When LaTaN₂O (010) (No. 57) (8.4 Å film) is calculated with r2SCAN, the IP is 5.29 eV.
We ran r2SCAN on a sheet of Nb2CSe2 (P-3m1) (1 layer) and found that its density of states N(E) averaged over approximately EF ± 0.2 eV is 0.184 states/eV per atom.
We ran PBEsol+SOC on Cs2CuMnCl6 (I4/mmm) and found that its maximum spin magnetic moment on a single atom is 3.990 μB and its maximum absolute site-resolved orbital moment m_orb is 0.017 μB.
We ran PBEsol+DMFT on the (010) surface of MnCo3Ga2 (Cmmm) (17.8 Å film) and found that its maximum dynamically screened moment of a d shell in the paramagnetic state is 3.297 μB and its highest instantaneous on-site magnetic moment of the d electrons is 3.503 μB.
We ran r2SCAN on a neutral vacant Rb site in RbSnBi (No. 186) (24-atom cell, from the pure elements) and found that its formation energy E_f is 1.76 eV.
We ran r2SCAN on TiCo2P2 (P-3m1) and found that its unit-cell edge length a is 3.593 angstrom and its c-axis length is 5.732 angstrom.
When W-site Sc (site 1 of 3) in W₃MoS₅Te₃ (No. 156) (1 in 9) is calculated with LAK (remark: doubtful: it includes the strain energy of another functional's geometry), the ΔE_sub is -0.90 eV.
We ran GAM on RbIO₂F₂ (100) (No. 29) (12.7 Å film) and found that its IP is 6.07 eV.
Experimentally, undoped LiNbO3 (R3c) has an optical gap of 3.85 eV (single crystal, congruent composition, absorption edge at 322 nm). We ran DD-RSH-CAM on Rh substituting for Nb in ilmenite-type LiNbO3 (R-3) (1 in 8) (remark: doubtful) and found that its calculated largest gap near EF is 2.919 eV.
We ran vdW-DF-cx on BaPdN (No. 131) and found that its density of states N(E) averaged over approximately EF ± 0.4 eV is 0.434 states/eV per atom.
We ran PET-OMat-S (machine-learned potential) on Pt₄NiPd₃Au₄Ga₄ (No. 107) and found that its VRH shear modulus G is 39.35 GPa, its Hill-averaged Young's modulus is 109.0 GPa, its highest zone-center phonon frequency of the computed cell is 241.1 cm^-1, its enthalpy of mixing ΔH_mix from the P4mm end members PtPdAuGa and PtNiAuGa is 9.263 meV per atom, its Hill-averaged Poisson ratio is 0.386 and its polycrystalline P-wave velocity is 3.767 km s⁻¹.
We ran mBJ on Ag₂HgO₄ (No. 88) and found that its calculated E_gap is 1.37 eV.